Calculated properties

1. TiAu₂Ga (P4/mmm), neutral V_Au defect, 32-atom cell: DFT (PBEsol) mean outward shift of the defect site's first shell of neighbours -0.061 Å, largest shift of a host atom 0.307 Å